DFT results

Y₂ScAlN₄(010) surface in C2/m, No. 12, 6.5 Å film; DFT (PBEsol) (remark: doubtful: the cells may differ in a second way, such as a distortion that only some of them made, so their differences needn't come from the stated change); surface energy σ 1.97 J/m^2
SrCa₂N₂(112̄0) surface in P3̄m1, No. 164, 7.9 Å film; PBEsol+D3 (remark: doubtful: it includes the strain energy of another functional's geometry); surface energy σ 1.34 J/m^2
SrIrBN(100) surface in P4/nmm, No. 129, 9.4 Å film; MACE-MPA-0 (machine-learned potential); surface energy σ 1.45 J/m^2
Heusler ScPt₂In(110) surface, 6.9 Å film; PET-MAD-S 1.6 (machine-learned potential); surface energy σ 1.07 J/m^2
Y₂Sc₂CSn₂(100) surface in I4/mmm, No. 139, 11.2 Å film; DFT (PBEsol); surface energy σ 1.54 J/m^2
Ti₄VPd₃(110) surface in P4/mmm, No. 123, 10.2 Å film; PET-OMat-S (machine-learned potential); surface energy σ 1.66 J/m^2
CrPdAs(101̄0) surface in P6̄2m, No. 189, 11.2 Å film; DFT (r2SCAN); surface energy σ 1.01 J/m^2
Mg₃Si₂(100) surface in P4₃2₁2, No. 96, 10.4 Å film; HSE12s (remark: doubtful: it includes the strain energy of another functional's geometry); surface energy σ 0.71 J/m^2
RhNi₄Al₅(110) surface in P4/mmm, No. 123, 6.1 Å film; MACE-MPA-0 (machine-learned potential); surface energy σ 1.56 J/m^2
CuPtF₆(101̄0) surface in R3̄, No. 148, 5.8 Å film; DFT (r2SCAN); surface energy σ 0.68 J/m^2
Co₃GaAl₂(110) surface in P4/mmm, No. 123, 4.0 Å film; DFT (PBEsol); surface energy σ 2.30 J/m^2
SnO(010) surface in P2₁2₁2₁, No. 19, 5.4 Å film; r2SCAN+D3(BJ)-ATM; surface energy σ 0.43 J/m^2
ZrNiSi₂(001) surface in Cmcm, No. 63, 3.8 Å film; BEEF-vdW (remark: doubtful: it includes the strain energy of another functional's geometry); surface energy σ 1.59 J/m^2
CaLaPd₄Ga₂(112̄0) surface in P6̄m2, No. 187, 6.5 Å film; WC (remark: doubtful: it includes the strain energy of another functional's geometry); surface energy σ 1.25 J/m^2
Ta₂NiGe(001) surface in P2₁/m, No. 11, 13.1 Å film; DFT (r2SCAN); surface energy σ 2.47 J/m^2
RbMgSbBr6 in P312, (11-20) surface, 7.1 Å film; PBEsol+D3 (remark: doubtful: it includes the strain energy of another functional's geometry); surface energy σ 0.25 J/m^2
CaBi₂O₄(001) surface in C2/m, No. 12, 12.2 Å film; r2SCAN+D3(BJ)-ATM; surface energy σ 0.36 J/m^2
NiCu(001) surface in C2/m, No. 12, 15.4 Å film; DFT (r2SCAN) (remark: doubtful: it includes the strain energy of another functional's geometry); surface energy σ 2.26 J/m^2
BiSb₃Te₆(010) surface in P2₁/m, No. 11, 4.3 Å film; PET-MAD-S 1.6 (machine-learned potential); surface energy σ 0.19 J/m^2
Ti₂Pt₂InBi(110) surface in I4̄2d, No. 122, 6.6 Å film; r2SCAN+SOC (remark: doubtful: it includes the strain energy of another functional's geometry); surface energy σ 1.57 J/m^2
CuHfP2 in P4/nmm, (100) surface, 10.6 Å film; SevenNet-l3i5 (machine-learned potential); surface energy σ 1.41 J/m^2
Ti₄FeNi(100) surface in Cmmm, No. 65, 8.4 Å film; PET-OMat-S (machine-learned potential); surface energy σ 1.77 J/m^2
Rb2YScS4 in P-3m1, (11-20) surface, 7.8 Å film; DFT (PBEsol); surface energy σ 0.55 J/m^2
Ti₂WRh(110) surface in P4/mmm, No. 123, 8.7 Å film; HSE03 (remark: doubtful: it includes the strain energy of another functional's geometry); surface energy σ 2.73 J/m^2